DFT results

## Fe2NbV3(PO4)6 (P1)
r2SCAN+U results
C44: 59.5 GPa
C55: 53.4 GPa
C66: 51.5 GPa
C14: -6.0 GPa
C15: -9.6 GPa
C16: -6.3 GPa

## Sr2Pt3Ga4Sn (P-4m2, tetragonal)
DFT (r2SCAN) results
real part ε_1 of the complex permittivity for 633 nm light: -7.9
ε″(633 nm): 21

## ordered CaPt2Ga0.5Al1.5 (P-4m2, tetragonal)
DFT (r2SCAN) results
ρλ product along the least favorable axis: 25.5 ×10⁻¹⁶ Ω m²

## TlVSbI6 (P312, trigonal)
r2SCAN+U+rVV10 results
electron mass m* in the basal (ab) plane: 0.93 mₑ
m_e* along c: 0.59 mₑ

## Cs2LaNpSe4 (P-3m1, trigonal)
r2SCAN+rVV10 shifted to the HSE06 gap results
theoretical onset–gap separation (E_onset − E_gap): 0.45 eV
photon energy at which the direct absorption coefficient reaches 10 μm⁻¹: 2.29 eV
direct absorption coefficient at 589 nm: 5.7 per μm
limiting efficiency of a 0.5-micrometre-thick solar cell based on the direct absorption spectrum: 18.9 %

## BaB2Se6 (Cmce)
DFT (r2SCAN) results
shear modulus of elasticity: 11.8 GPa
Young's modulus E: 30.6 GPa
lateral contraction ratio ν: 0.30
density: 4.55 g/cm3
bulk modulus −V(∂P/∂V): 22.1 GPa
universal anisotropy: 4.7

## K5H3Br2 (C2/m, monoclinic)
r2SCAN+rVV10 results
formation enthalpy: -0.96 eV per atom

## HfPd2Cu (P4/mmm, tetragonal)
DFT (r2SCAN) results
formation enthalpy: -0.57 eV per atom

## Ba12Au6Sn (Im-3, cubic)
DFT (r2SCAN) results
distance between nearest gold atoms: 2.95 angstrom
minimum barium–gold bond distance d_min: 3.21 angstrom
minimum barium–tin bond distance d_min: 4.06 angstrom

## SrZnCl4 (I4_1/a, tetragonal)
r2SCAN+rVV10 results
electron mass m* in the basal (ab) plane: 0.41 mₑ
m_e* along c: 0.52 mₑ

## Y4GaBi (C2/c, monoclinic)
DFT (r2SCAN) results
ρλ product along the least favorable axis: 55.4 ×10⁻¹⁶ Ω m²
degree of transport spin polarisation: -1 %

## LaPtGe2 (Immm, orthorhombic)
DFT (r2SCAN) results
DOS at the Fermi level (SOC included): 0.30 per eV per atom